Calculated properties

## VMo2B2 (P4/mbm)
MS-B86bl results
remark: doubtful: it includes the strain energy of another functional's geometry
formation energy from the elements: -0.58 eV atom⁻¹

## TaNb2VN4 (P-6m2), Ti-for-vanadium substitution, 1 in 4
MS-PBEl results
average DOS within approximately ±0.4 eV of the Fermi level: 0.271 states/eV per atom

## VCoSi (R-3m)
r²SCAN results
a: 3.747 Å
unit cell dimension c: 19.68 Å
crystallographic density Dx: 5.742 g/cm^3
average nearest-neighbour interatomic distance: 2.335 Å
shortest interatomic distance: 2.318 Å

## chromium(V) fluoride (C2/c), neutral Cu interstitial, 36-atom cell
HSE03 results
calculated occupied-unoccupied gap: 0.216 eV
total spin magnetic moment of the cell: 11 μ_B
largest local magnetic moment (spin contribution): 1.667 μ_B

## Mn3AlTe6 (P1)
PBEsol+DMFT results
largest screened d-shell local moment in the paramagnetic phase: 3.517 μ_B
maximum instantaneous local moment of a d shell: 3.676 μ_B

## TaMoS3Se (Cm)
rVV10 results
volume per atom: 19.8 Å^3/atom

## NbAu4 (I4/mmm)
OFR2 results
average DOS within approximately ±0.2 eV of the Fermi level: 0.504 states/eV per atom

## Sc4Pd2NiZn (R-3m), neutral Sc-on-Zn antisite, 32-atom cell
PBEsol results
average DOS within approximately ±0.4 eV of the Fermi level: 0.876 states/eV per atom